DFT results

r²SCAN gives Ir2Si3S3 in R-3 a net magnetic moment μ of 0.0 μ_B/atom. r²SCAN+rVV10 predicts that GaSn2Sb in Pmm2 has a net magnetic moment μ of 0.0 μ_B/atom.